DFT results

Task: estimate the RPBE result for trigonal GaIn2Sb3 (#156).
Answer: shear modulus (Hill average) 21.12 GPa, Young's modulus (Hill average) 52.83 GPa, elastic constant C11 66.00 GPa, elastic constant C12 21.06 GPa, elastic constant C13 17.85 GPa and elastic constant C33 72.68 GPa

Q: What does PET-OMat-S (machine-learned potential) give for LaInAs (I41md)?
A: The shear modulus (Hill average) is 20.91 GPa, the Young's modulus (Hill average) is 54.07 GPa, the elastic constant C11 is 80.87 GPa, the elastic constant C12 is 26.45 GPa, the elastic constant C13 is 33.16 GPa and the elastic constant C33 is 50.87 GPa.

Task: estimate the SevenNet-0 (machine-learned potential) result for tetragonal Hf2LaKO6 (#123).
Answer: shear modulus (Hill average) 87.63 GPa, Young's modulus (Hill average) 224.1 GPa, elastic constant C11 306.8 GPa, elastic constant C12 78.63 GPa, elastic constant C13 102.4 GPa and elastic constant C33 340.8 GPa

Q: What does MACE-MPA-0 (machine-learned potential) give for tetragonal Cu2AlTi (#99)?
A: The shear modulus (Hill average) is 51.41 GPa, the Young's modulus (Hill average) is 135.9 GPa, the elastic constant C11 is 157.4 GPa, the elastic constant C12 is 106.0 GPa, the elastic constant C13 is 115.0 GPa and the elastic constant C33 is 156.5 GPa.